Calculated properties

According to r2SCAN, Rh on Dy's site in Dy2O3 (space group Ia-3) (on the 8a site with 6 O neighbours at a mean 2.28 Å) (remark: the spin is unsure) has a unpaired electrons outside 4f shells (charge -3) of 1 and a unpaired electrons outside 4f shells (charge -4) of 0.0.